Calculated properties

Sc3In2GaN6 (P3m1) by PBEsol -> hole mass (harmonic mean over directions) 0.585 m_e, shear modulus (Hill average) 44.30 GPa, Young's modulus (Hill average) 120.0 GPa, elastic constant C11 229.0 GPa, elastic constant C12 127.0 GPa, elastic constant C13 122.2 GPa
cubic Ca3MgSe4 (Pm-3m) by r²SCAN -> hole mass (harmonic mean over directions) 0.394 m_e, shear modulus (Hill average) 37.22 GPa, Young's modulus (Hill average) 90.94 GPa, energy of mixing from MgSe and CaSe in the Fm-3m structure 47.82 meV/atom, Poisson's ratio (Hill average) 0.222, longitudinal speed of sound in a polycrystal 5.214 km/s